Computed values

crystal & system & functional & remark & ¹⁷O NMR quadrupolar coupling parameter C_Q [MHz] \\
\hline
amorphous InGaZnO4 of low density (4.75 g/cm³) & O atom (bonded to 2 In and 1 Ga; 3.84 Å from the defect) at interstitial H (charge -1; as H on metal; nearest metals Zn at 1.7 Å, In at 2.1 Å, Zn at 2.9 Å, In at 2.9 Å and Ga at 3.3 Å) & LAK on r2SCAN geometries & such values missed their lab check; a learned potential made the glass; usually not the lowest form at this charge & 5.05 \\